silicon impurity at the CSL Σ9 (221)[1-10] symmetric tilt boundary in fcc copper (solute at its minimum-energy site, area per solute 0.77 nm²) was studied in DFT-r2SCAN, where its d_min(Si-Cu) at the Si solute equals 2.33 Å, its Bader charge of solute Si equals 0.13 e and its Si solute Voronoi volume equals 11.3 Å3.